Simulation summary

| crystal | system | method | remark | result |
|---|---|---|---|---|
| Si vacancy near the SiO2/4H-SiC(1-100) interface | 1.1 Å into the 4H-SiC from interface 2, at a site bonded to 3 C + 1 O | HSE | one site in one model; its rebonding leaves an atom further out short of a bond | M_tot (spin) for charge state -4 0.00 Bohr magnetons; minimum O-C distance across the vacancy (q = -4) 2.85 angstrom |
| near-interface V_O at Si(001)/SiO2, interface model 3 | 0.4 Å into the amorphous SiO2 from interface 1, at a site bonded to 2 Si | HSE | one site in one model | M_tot (spin) for charge state 0 0.00 Bohr magnetons; minimum silicon–silicon separation across the vacancy in the 0 charge state 3.94 angstrom |